Calculated properties

When a C atom (in C13H17Hf; bonded to 3 H and C; one of 2 alike) of the adsorbed product of the step O-H* + Hf(MeCp)2Me(OMe) → O-Hf(MeCp)2Me* + MeOH on α-cristobalite SiO2(101) with 4.9 single silanols per nm² (coverage 0.61 per nm²) is calculated with HSE06 ΔSCF on r2SCAN+rVV10 geometries (remark: not checked against measurements; the product may have lower forms), the core-level C 1s binding-energy shift (relative to C bonded to 3 H and C in gaseous Hf(MeCp)2Me(OMe)) is -0.26 eV.